First-principles data

## delafossite RhPdO₂, neutral missing O atom, 28-atom cell
HSE06 results
D(E) averaged from about 0.4 eV below to about 0.4 eV above EF: 0.112 states/eV per atom

## NaNi₂In₂ (space group P1̄, triclinic)
r2SCAN+rVV10 results
D(E) averaged from about 0.4 eV below to about 0.4 eV above EF: 0.565 states/eV per atom

## La₈AsSe₄S₃ (space group R3̄m, rhombohedral)
PBEsol results
D(E) averaged from about 0.4 eV below to about 0.4 eV above EF: 0.513 states/eV per atom

## LaTi₂Ir₂ (space group I4/mmm, tetragonal), neutral missing Ti atom, 25-atom cell
HSE06 results
D(E) averaged from about 0.4 eV below to about 0.4 eV above EF: 0.725 states/eV per atom

## Ti₆WCo₅ (space group Immm, orthorhombic)
r²SCAN results
D(E) averaged from about 0.4 eV below to about 0.4 eV above EF: 0.548 states/eV per atom
spin polarization near EF: 53.48 %
maximum spin magnetic moment on a single atom: 1.223 μB

## Sr2CaPd3Sb4 (space group C222), In substituting for Pd (8-fold site), 1 in 9
r2SCAN+rVV10 results
D(E) averaged from about 0.4 eV below to about 0.4 eV above EF: 0.354 states/eV per atom

## NbTe₅ (space group Cmcm, orthorhombic), substitutional Hf on the Nb site, 1 in 6
rVV10 results
D(E) averaged from about 0.4 eV below to about 0.4 eV above EF: 0.474 states/eV per atom

## diiron silicide (Fe₂Si) (space group P3̄m1, trigonal)
SCAN+rVV10 results
remark: doubtful
D(E) averaged from about 0.4 eV below to about 0.4 eV above EF: 0.350 states/eV per atom
spin polarization near EF: 37.80 %
maximum spin magnetic moment on a single atom: 2.758 μB